HfZr2CN2 (C2); PBE; shortest N–neighbor distance in the first coordination shell: 2.275 angstrom; maximum first-shell bond length around nitrogen: 2.362 angstrom
InGa2Al3N6 (Cm); PBE; shortest N–neighbor distance in the first coordination shell: 1.881 angstrom; maximum first-shell bond length around nitrogen: 2.136 angstrom
In3GaN4 (Pm); PBEsol; shortest N–neighbor distance in the first coordination shell: 1.946 angstrom; maximum first-shell bond length around nitrogen: 2.200 angstrom
SiGeN2F2 (Cmmm), at 3 GPa; PBE+D3(BJ) (remark: doubtful); shortest N–neighbor distance in the first coordination shell: 1.783 angstrom
Ge4N4OS (Cm); LDA; shortest N–neighbor distance in the first coordination shell: 1.817 angstrom; maximum first-shell bond length around nitrogen: 1.856 angstrom
Sn2GeSi3N8 (Pm); PBE; shortest N–neighbor distance in the first coordination shell: 1.731 angstrom; maximum first-shell bond length around nitrogen: 2.058 angstrom